Calculated properties

F6 Fr2 Li1 Mo1 (Fm-3m) was studied in r²SCAN+U, where its volume equals 17.2 Å³/atom.
Cl2 Cu1 F1 K1 (I4/mcm) was studied in r²SCAN+U, where its volume equals 20.3 Å³/atom.